Q: What does PET-OMat-S (machine-learned potential) give for InGa4Sb5 (R3m) (+2% biaxial strain in the (0001) plane)?
A: The average volume per atom is 32.3 A^3/atom.

Task: estimate the DFT-PBEsol result for La$_{6}$CdInC$_{2}$ (P4/mmm, No. 123) (+0.8% biaxial strain in the (110) plane).
Answer: unit-cell parameter a 5.170 angstrom, cell parameter along the c axis 10.39 angstrom, calculated density 6.486 g cm⁻³, nearest-neighbor distance averaged over all atoms 2.796 angstrom, shortest Cd nearest-neighbour distance 3.629 angstrom and maximum distance from Cd to its first-shell neighbors 3.682 angstrom

Task: estimate the DFT-PBEsol result for MgZnSc$_{4}$O$_{8}$ (F$\bar{4}$3m, No. 216) (remark: without LO-TO splitting).
Answer: highest optical phonon frequency at Γ 619 cm-1

Q: What does DFT (LDA) give for Ge$_{3}$Si$_{2}$C (Imm2, No. 44) (+1.5% uniaxial strain along [001])?
A: The computed bandgap is 0.00 eV.

Q: What does PBE0 give for Cu$_{2}$InGaS$_{4}$ (I$\bar{4}$, No. 82)?
A: The computed bandgap is 2.36 eV.

Q: What does DFT (LDA) give for Ba2TiSnO6 (P4/mmm) (remark: doubtful)?
A: The directionally averaged hole effective mass (harmonic mean) is 1.125 mₑ.

Task: estimate the DFT-HSE06 result for a free-standing 2D crystal of MoSSe (on the lattice of ZrSSe).
Answer: computed bandgap 0.00 eV

Task: estimate the PBEsol+D3(BJ) result for Cd$_{5}$S$_{3}$Te$_{2}$ (I$\bar{4}$m2, No. 119).
Answer: computed bandgap 0.65 eV
Experimentally, CdS0.6Te0.4 (alloy) has an optical gap of 1.54 eV (film, direct allowed transition, Tauc plot).